Simulation summary

ScRu3Sn2 (space group P-3m1), neutral ruthenium vacancy defect (Vac_Ru) (next to 6 Ru, 1 Sc and 7 Sn), 36-atom cell, from the pure elements
functional: PET-MAD-S 1.6 (machine-learned potential)
formation enthalpy: 0.73 eV

Hf2ZrTiSi8 (space group C222), neutral silicon vacancy defect (Vac_Si) (next to 2 Hf, 9 Si, 1 Ti and 2 Zr), 24-atom cell, from the pure elements
functional: PET-OMat-S (machine-learned potential)
formation enthalpy: 1.90 eV

ThP2S6 (space group P42/m), neutral sulfur vacancy defect (Vac_S) (2-fold site), 36-atom cell, from the pure elements
functional: HSE06
formation enthalpy: 1.23 eV

Li3Tl2Br5 (space group C2/m), neutral bromine vacancy defect (Vac_Br) (site 3 of 3), 30-atom cell, from the pure elements
functional: r2SCAN+rVV10
remark: doubtful: it includes the strain energy of another functional's geometry
formation enthalpy: 3.80 eV

Ti2Ni (space group I4/mcm), neutral Ni vacancy, 24-atom cell, Ni-rich
functional: r2SCAN+rVV10
formation enthalpy: 2.16 eV

Co5Si3 (space group P63/mcm), neutral silicon vacancy defect (Vac_Si), 32-atom cell, Co-rich
functional: r2SCAN
remark: doubtful
formation enthalpy: 1.05 eV

Al8Ge (space group I4/mmm), neutral antisite germanium on the aluminum sublattice (Ge_Al) (next to 11 Al and 1 Ge), 27-atom cell, Ge-rich
functional: PBEsol
formation enthalpy: 0.30 eV

Ti2MoCu (space group Fm-3m), neutral titanium vacancy defect (Vac_Ti), 32-atom cell, from the pure elements
functional: r2SCAN
formation enthalpy: 3.09 eV

Nb4VN5 (space group P-6m2), neutral nitrogen vacancy defect (Va_N) (site 1 of 3), 40-atom cell, from the pure elements
functional: r2SCAN+rVV10
formation enthalpy: 4.89 eV

FeCo2PdNi4 (space group P-4m2), neutral palladium vacancy defect (Vac_Pd), 32-atom cell, from the pure elements
functional: r2SCAN
formation enthalpy: 2.05 eV

YHfCoAs2 (space group P63mc), neutral antisite arsenic on the hafnium sublattice (As_Hf), 30-atom cell, from the pure elements
functional: vdW-DF2
formation enthalpy: 2.59 eV

BeHg6Te7 (space group R3), neutral Te interstitial, 28-atom cell, from the pure elements
functional: PET-OMat-S (machine-learned potential)
formation enthalpy: 1.35 eV

Ta8W (space group I4/mmm), neutral tantalum vacancy defect (Vac_Ta) (8-fold site), 27-atom cell, W-rich
functional: r2SCAN+D3(BJ)-ATM
formation enthalpy: 3.26 eV

RbMnI3 (space group P-1), neutral lithium interstitial (Li_i), 30-atom cell, from the pure elements
functional: r2SCAN
remark: doubtful: it includes the strain energy of another functional's geometry
formation enthalpy: 0.25 eV

MgTiCu4 (space group F-43m), neutral titanium vacancy defect (Vac_Ti), 24-atom cell, from the pure elements
functional: r2SCAN
formation enthalpy: 1.10 eV

Pt3Cu2Al10 (space group C2/m), neutral aluminum vacancy defect (Vac_Al) (site 2 of 5), 45-atom cell, from the pure elements
functional: BEEF-vdW
remark: doubtful: it includes the strain energy of another functional's geometry
formation enthalpy: 1.75 eV

Li2IrSi3 (space group P63/mmc), neutral Si-on-Li antisite, 36-atom cell, from the pure elements
functional: MS-PBEl
remark: doubtful: it includes the strain energy of another functional's geometry
formation enthalpy: 1.66 eV

CaRhSiN (space group P4/nmm), neutral antisite nitrogen on the silicon sublattice (N_Si), 32-atom cell, from the pure elements
functional: PBEsol
formation enthalpy: 3.22 eV

Pt3Au (space group Pmmm), neutral platinum vacancy defect (Vac_Pt) (next to 4 Au and 8 Pt), 32-atom cell, Pt-rich
functional: r2SCAN+SOC
remark: doubtful: it includes the strain energy of another functional's geometry
formation enthalpy: 0.76 eV

Ni3GeSi2 (space group P21/m), neutral antisite germanium on the nickel sublattice (Ge_Ni) (next to 2 Ge, 4 Ni and 4 Si), 24-atom cell, from the pure elements
functional: PBEsol
formation enthalpy: 3.43 eV

In6N5As (space group P3m1), neutral indium vacancy defect (Vac_In) (site 2 of 6), 36-atom cell, from the pure elements
functional: PET-OMat-S (machine-learned potential)
formation enthalpy: -0.48 eV

Zr2Ir3In2 (space group R-3m), neutral Zr vacancy, 28-atom cell, from the pure elements
functional: vdW-DF
remark: doubtful: it includes the strain energy of another functional's geometry
formation enthalpy: 3.37 eV

HfTi5N4 (space group P-1), neutral titanium vacancy defect (Vac_Ti) (site 2 of 3), 30-atom cell, from the pure elements
functional: r2SCAN+SOC
remark: doubtful: it includes the strain energy of another functional's geometry
formation enthalpy: 3.05 eV

KFeSSe (space group P2), neutral potassium vacancy defect (Vac_K) (site 1 of 2), 48-atom cell, from the pure elements
functional: r2SCAN
formation enthalpy: 3.34 eV